According to r2SCAN, a v_Hf center in monoclinic HfO₂ [P2₁/c] (net spin 0 μB at charge -2 and 1 μB at charge -3, in a metastable form at charge -3) (remark: one charge is never the lowest (negative U); one vibration describes it poorly; from an extrapolated curve; such barriers missed their lab check, and real ones can be far lower) has a classical electron-capture energy barrier from the crossing of the configuration-coordinate curves, initial charge -2 of 0.11 eV. At the HSE06 level, a Rh_Si center in β-Si₃N₄ (net spin 1 μB at charge 0 and 2 μB at charge -1) (remark: from an extrapolated curve; such barriers missed their lab check, and real ones can be far lower) shows a classical barrier for hole capture at charge state -1 (configuration-coordinate diagram) of 0.89 eV. According to r2SCAN, a Sc_Si center in c-Si (net spin 0 μB at charge +1 and 1 μB at charge 0, in a metastable form at charge +1) (remark: one charge would lose its carrier to a band; such barriers missed their lab check, and real ones can be far lower) has a classical barrier for hole capture at charge state 0 (configuration-coordinate diagram) of 0.11 eV and an Eb (Marcus), hole capture, q = 0 of 0.11 eV. According to HSE06, a Nᵢ center in α-quartz SiO₂ (net spin 1 μB at charge -2 and 0 μB at charge -3, in a metastable form at charge -2) (remark: one charge is never the lowest (negative U); an unsure charge correction; one vibration describes it poorly; such barriers missed their lab check, and real ones can be far lower) has a classical electron-capture energy barrier from the crossing of the configuration-coordinate curves, initial charge -2 of 0.00 eV and a Marcus-theory energy barrier to electron capture, initial charge -2 of 0.01 eV.